1. Ru₂Co₂NdB₄ in P4̄: r²SCAN+rVV10 enthalpy of formation -0.46 eV/atom